Computed values

tetragonal AlAs3Ga2 (I-4m2) by r2SCAN+rVV10 -> modulus of rigidity (G) 47 GPa, E-modulus 116 GPa
Ca7Ru16VO48 (P-31m) by HSE06 hybrid DFT -> calculated band gap Eg 0.35 eV
tetragonal Al3AuNi4 (P4/mmm), (112) surface plane by r2SCAN meta-GGA (remark: on (112), nearest to Ni) -> activation barrier Ea for dissociative adsorption of H2(g) calculated with the r2SCAN functional 0.098 eV
cubic CNb3Ni3 (Fd-3m) by r2SCAN meta-GGA -> bulk modulus B0 219 GPa
orthorhombic CaO4Sc2 (Pnma) by r2SCAN meta-GGA -> r2SCAN high-frequency relative permittivity 4.21
cubic GaLi2Pt (F-43m) by r2SCAN meta-GGA -> heat of formation -0.69 eV atom⁻¹
α-Si2Th, (103) surface plane by DFT (PBEsol) -> γ_surf 1.10 J/m²
orthorhombic CuNb2Si2 (Immm) by r2SCAN meta-GGA -> ΔE for the lowest-energy site swap of two unlike atoms 1.62 eV
triclinic Cs2GeO2 (P-1), (011) surface plane by r2SCAN+rVV10 -> γ_surf 0.19 J/m²
trigonal CdSb2 (P-3m1) by r2SCAN+rVV10 -> modulus of rigidity (G) 21 GPa, E-modulus 55 GPa
rhombohedral C2HfNb (R3m), (01-12) surface plane by r2SCAN meta-GGA -> γ_surf 2.04 J/m²
ScNi6Ge4 (R-3m), (0001) surface by r2SCAN meta-GGA -> r2SCAN molecular adsorption energy of CO2 -0.07 eV